Computed values

At the HSE level, an oxygen-site vacancy (V_O) in m-ZrO2 (charge -1, spin 1/2, on the O site with 4 Zr at a mean 2.21 Å, about C1 symmetry, nucleus: Zr with 6 O at 2.03 to 2.32 Å, 3.31 Å from the atom with the most spin) (remark: not checked against measurements; the sign means little, as η is near 1) shows a quadrupolar coupling constant of ⁹¹Zr of -23.8 MHz and a quadrupole asymmetry parameter of 0.92.

At the DD-PBE0 on HSE06 geometries level, an oxygen–zirconium divacancy (V_O–V_Zr) in ordered Hf0.5Zr0.5O2 in Pc (polar orthorhombic phase, Hf and Zr in alternate (001) planes, charge -1, spin 1/2, on the O site with 1 Hf and 2 Zr at a mean 2.11 Å, about C1 symmetry, nucleus: Zr with 8 O at 2.04 to 2.73 Å, 2.73 Å from the atom with the most spin) (remark: this charge is never the stable one) shows a quadrupolar coupling constant of ⁹¹Zr of -23.2 MHz and an atomic spin population (Voronoi partitioning) of -0.008 electrons.